According to r2SCAN+rVV10, a (101)-oriented TiO2/SnO2 superlattice in the rutile structure (period of 2 + 1 cation planes, relaxed to zero stress) (remark: not checked against measurements; the rutile cell can't hold a distortion that may lower it) has a ΔE relative to 0.667 TiO2 (rutile) + 0.333 SnO2 (rutile) of 68.1 meV per formula unit.